Simulation summary

trigonal tellurium / PBEsol / energy relative to the P3121 structure: 0.00 meV/atom
mercury(II) telluride in #194 / r²SCAN+D4 (remark: doubtful: it includes the strain energy of another functional's geometry) / energy relative to the P3121 structure: 120.9 meV/atom